Simulation summary

Task: estimate the HISS + one-dimensional multiphonon theory with HSE06 coupling result for N on O's site next to interstitial H in monoclinic HfO2 [P21/c] (on the O site with 4 Hf neighbours at a mean 2.20 Å, net spin 1 μB at charge -1 and 0 μB at charge -2, in a metastable form at charge -1) (remark: one charge is never the lowest (negative U); the pair isn't bound at some charges; one vibration describes it poorly; depends on where the coupling is taken; such values missed their lab check badly, and real capture can be far faster).
Answer: direct multiphonon capture cross-section at 300 K (electron capture at charge -1) 6.7e-19 cm²